a-SiO2 (4.1 OH/nm²), reaction O-H* + Ti(NMe2)4 → O-Ti(NMe2)3* + HNMe2 (Ti(NMe2)4 = tetrakis(dimethylamido)titanium) at a full inhibitor layer of bis(dimethylamino)dimethylsilane (bound by SiMe2(NMe2)2 + H* → SiC4H12N* + C2H7N; 2.1 per nm²), 10 Pa gas pressure, 1.45 nm² cell
functional: transition-state theory on r2SCAN+rVV10
remark: not checked against measurements; an unconfirmed saddle; one patch of a glass that a learned potential made; the slab has a lower form; with estimated vibrations
Arrhenius activation energy of the reaction from the adsorbed state at 250 °C: 0.47 eV
log10 of the prefactor of the reaction from the adsorbed state in s⁻¹ at 250 °C: 11.2
base-10 logarithm of the unimolecular rate constant from the adsorbed state in s⁻¹ at 250 °C: 6.7
log10 of the back-reaction rate constant in s⁻¹ at 250 °C: 10.4
decadic logarithm of the reaction probability per incident molecule at 250 °C: -6.3

a-Al2O3 (7.2 OH/nm²), reaction C2H5O* + H2 → EtOH + H* at a full inhibitor layer of ethanol (bound by EtOH + OH* → C2H5O* + H2O; 5.4 per nm²), 10 Pa gas pressure, 1.11 nm² cell
functional: transition-state theory on r2SCAN+rVV10
remark: this method missed its lab check on layers' densities and losses; one patch of a glass that a learned potential made; the reference surface relaxed to a lower form; the slab has a lower form
Arrhenius activation energy of the reaction from the adsorbed state at 250 °C: 1.45 eV
log10 of the prefactor of the reaction from the adsorbed state in s⁻¹ at 250 °C: 11.3
base-10 logarithm of the unimolecular rate constant from the adsorbed state in s⁻¹ at 250 °C: -2.6
log10 of the back-reaction rate constant in s⁻¹ at 250 °C: 12.8
Arrhenius activation energy for desorption of the gaseous product at 250 °C: 0.69 eV
log10 of the attempt frequency for desorption of the volatile product in s⁻¹ at 250 °C: 18.1

bare Ru(0001), reaction SiH(NMe2)3 → Si(NMe2)3* + H* (SiH(NMe2)3 = tris(dimethylamino)silane) at a full inhibitor layer of (dimethylamino)trimethylsilane (bound by SiMe3(NMe2) → SiC5H14N* + ½ H2; 1.9 per nm²), 1.57 nm² cell, gas at 10 Pa
functional: transition-state theory on rev-vdW-DF2//r2SCAN+rVV10
remark: not checked against measurements; from a constrained structure, not a true saddle; the inhibitors move aside, over an unknown barrier; the top may be a constrained point on the way into the layer; with estimated vibrations
Arrhenius activation energy of the reaction from the adsorbed state at 250 °C: 0.85 eV
base-10 logarithm of the unimolecular rate constant from the adsorbed state in s⁻¹ at 250 °C: 3.9
log10 of the back-reaction rate constant in s⁻¹ at 250 °C: 1.7
decadic logarithm of the reaction probability per incident molecule at 250 °C: -10.7

clean Cu(110), reaction Hf(NMe2)4 → C8H23HfN4* + H* (by C-H scission; Hf(NMe2)4 = tetrakis(dimethylamido)hafnium) at a full inhibitor layer of butanethiol (bound by BuSH → C4H9S* + ½ H2; 5.6 per nm²), less one molecule per cell,, 10 Pa gas pressure, 1.08 nm² cell
functional: transition-state theory on rev-vdW-DF2//r2SCAN+rVV10
remark: not checked against measurements; the inhibitors move aside, over an unknown barrier; with estimated vibrations
Arrhenius activation energy of the reaction from the adsorbed state at 250 °C: 2.14 eV
base-10 logarithm of the unimolecular rate constant from the adsorbed state in s⁻¹ at 250 °C: -10.7
decadic logarithm of the reaction probability per incident molecule at 250 °C: -24.5

NH2/NH-terminated amorphous Si3N4 (4.3 NH2/nm², 4.3 NH/nm²), reaction Mo(C6H6)2 → Mo(C6H6)* + C6H6 at a full inhibitor layer of acetic acid (bound by AcOH + NH2* → C2H3O2* + NH3; 4.3 per nm²), 10 Pa gas pressure, 1.16 nm² cell
functional: transition-state theory on optB88-vdW//r2SCAN+rVV10
remark: not checked against measurements; from a constrained structure, not a true saddle; its edge-sharing tetrahedra may be unusually reactive; one patch of a glass that a learned potential made; the slab has a lower form; the true top may be higher; with estimated vibrations
Arrhenius activation energy of the reaction from the adsorbed state at 250 °C: 1.29 eV
base-10 logarithm of the unimolecular rate constant from the adsorbed state in s⁻¹ at 250 °C: -0.2

clean W(110), reaction HfCp(NMe2)3 → C11H22HfN3* + H* (by C-H scission; HfCp(NMe2)3 = (cyclopentadienyl)tris(dimethylamido)hafnium) at a full inhibitor layer of butanethiol (bound by BuSH → C4H9* + S* + ½ H2; 2.7 per nm²), less one molecule per cell,, 10 Pa gas pressure, 1.48 nm² cell
functional: transition-state theory on rev-vdW-DF2//r2SCAN+rVV10
remark: not checked against measurements; an unconfirmed saddle; with estimated vibrations
Arrhenius activation energy of the reaction from the adsorbed state at 250 °C: 0.35 eV
base-10 logarithm of the unimolecular rate constant from the adsorbed state in s⁻¹ at 250 °C: 9.8
log10 of the back-reaction rate constant in s⁻¹ at 250 °C: 3.7
decadic logarithm of the reaction probability per incident molecule at 250 °C: -2.7

clean TiN(100) surface, reaction MoCl5 → MoCl4* + Cl* at a full inhibitor layer of hexafluoroacetylacetone (enol) (bound by Hhfac → C5HO2F6* + ½ H2; 2.8 per nm²), 10 Pa gas pressure, 1.78 nm² cell
functional: transition-state theory on rev-vdW-DF2//r2SCAN+rVV10
remark: not checked against measurements; an unconfirmed saddle; the adsorbed precursor is ionized, so this holds only at about one per cell; with estimated vibrations
Arrhenius activation energy of the reaction from the adsorbed state at 400 °C: 1.41 eV
base-10 logarithm of the unimolecular rate constant from the adsorbed state in s⁻¹ at 400 °C: 0.2
log10 of the forward turnover frequency in s⁻¹ at 400 °C, neglecting the reverse reaction: -9.1

a-HfO2 (6.7 OH/nm²), reaction O-H* + MoCl5 → O-MoCl4* + HCl, 10 Pa gas pressure, 1.19 nm² cell
functional: transition-state theory on r2SCAN+rVV10
remark: this method missed its lab check on sticking probabilities; includes a rearrangement of the surface; one patch of a glass that a learned potential made; the saddle may be that of another motion; with estimated vibrations
Arrhenius activation energy of the reaction from the adsorbed state at 250 °C: 0.93 eV
log10 of the prefactor of the reaction from the adsorbed state in s⁻¹ at 250 °C: 12.0
base-10 logarithm of the unimolecular rate constant from the adsorbed state in s⁻¹ at 250 °C: 3.0

clean Mo(110), reaction [O]* + MoO2Cl2 → Cl* + [O]MoO2Cl* at a full inhibitor layer of butanoic acid (bound by nPrCOOH → C4H7O* + O* + ½ H2; 3.9 per nm²), 10 Pa gas pressure, 1.54 nm² cell
functional: transition-state theory on rev-vdW-DF2//r2SCAN+rVV10
remark: not checked against measurements; with estimated vibrations
Arrhenius activation energy of the reaction from the adsorbed state at 400 °C: 0.68 eV
base-10 logarithm of the unimolecular rate constant from the adsorbed state in s⁻¹ at 400 °C: 8.1
log10 of the back-reaction rate constant in s⁻¹ at 400 °C: 3.8
log10 of the forward turnover frequency in s⁻¹ at 400 °C, neglecting the reverse reaction: 0.0

Si(100)-2×1:Cl, with a single Cl on every dimer atom, reaction Ru(dmbd)(CO)3 → Ru(dmbd)(CO)2* + CO (Ru(dmbd)(CO)3 = tricarbonyl(2,3-dimethylbutadiene)ruthenium), 10 Pa gas pressure, 1.18 nm² cell
functional: transition-state theory on r2SCAN+rVV10
remark: this method missed its lab check on sticking probabilities; the saddle may be that of another motion
Arrhenius activation energy of the reaction from the adsorbed state at 250 °C: 1.82 eV
log10 of the prefactor of the reaction from the adsorbed state in s⁻¹ at 250 °C: 14.1
base-10 logarithm of the unimolecular rate constant from the adsorbed state in s⁻¹ at 250 °C: -3.5
log10 of the back-reaction rate constant in s⁻¹ at 250 °C: 9.7
decadic logarithm of the reaction probability per incident molecule at 250 °C: -17.2

bare Co(0001), reaction Ru(EtCp)(NC4H4) → C11H12NRu* + H* (by C-H scission; Ru(EtCp)(NC4H4) = (ethylcyclopentadienyl)(pyrrolyl)ruthenium), 0.84 nm² cell, gas at 10 Pa
functional: transition-state theory on r2SCAN+rVV10
remark: this method missed its lab check on sticking probabilities; a higher saddle may lie on the way; crowded by its periodic images; the adsorbed molecule has a nearly broken bond; with estimated vibrations
Arrhenius activation energy of the reaction from the adsorbed state at 250 °C: 1.32 eV
log10 of the prefactor of the reaction from the adsorbed state in s⁻¹ at 250 °C: 13.8
base-10 logarithm of the unimolecular rate constant from the adsorbed state in s⁻¹ at 250 °C: 1.1

a-TiO2 (4.1 OH/nm²), reaction [C2H3O2]* + Hf(NMe2)4 → NMe2* + [C2H3O2]Hf(NMe2)3* (Hf(NMe2)4 = tetrakis(dimethylamido)hafnium) at a full inhibitor layer of acetic acid (bound by AcOH + OH* → C2H3O2* + H2O; 4.1 per nm²), 10 Pa gas pressure, 1.46 nm² cell
functional: transition-state theory on rev-vdW-DF2//r2SCAN+rVV10
remark: not checked against measurements; a higher saddle may lie on the way; an unconfirmed saddle; one patch of a glass that a learned potential made; with estimated vibrations
Arrhenius activation energy of the reaction from the adsorbed state at 250 °C: 0.77 eV
base-10 logarithm of the unimolecular rate constant from the adsorbed state in s⁻¹ at 250 °C: 5.7
log10 of the forward turnover frequency in s⁻¹ at 250 °C, neglecting the reverse reaction: -5.6

amorphous Ta2O5 with 4.7 OH per nm², reaction [C6H6N]* + MoCl5 → Cl* + [C6H6N]MoCl4* at a full inhibitor layer of aniline (bound by aniline + OH* → C6H6N* + H2O; 3.9 per nm²), 1.27 nm² cell, gas at 10 Pa
functional: transition-state theory on rev-vdW-DF2//r2SCAN+rVV10
remark: not checked against measurements; from a constrained structure, not a true saddle; its electronic state is in doubt; one patch of a glass that a learned potential made; the adsorbed precursor is ionized, so this holds only at about one per cell; the slab has a lower form; the top may be a constrained point on the way into the layer; with estimated vibrations
Arrhenius activation energy of the reaction from the adsorbed state at 400 °C: 0.77 eV
base-10 logarithm of the unimolecular rate constant from the adsorbed state in s⁻¹ at 400 °C: 6.9
log10 of the forward turnover frequency in s⁻¹ at 400 °C, neglecting the reverse reaction: -1.3